Calculated properties

We ran r2SCAN+U on CuCr2PuO8 (space group Cmmm, no. 65) and found that its site moments (Cu) is -0.85 μB, its site moments (Cr) is 1.96 μB and its site moments (Pu) is 2.50 μB.
When C6H6ClN (space group Pnma, no. 62) is calculated with r2SCAN+rVV10, the mean Bader charge (C) is 0.06 e, the mean Bader charge (H) is 0.19 e, the mean Bader charge (N) is -1.25 e and the mean Bader charge (Cl) is -0.29 e.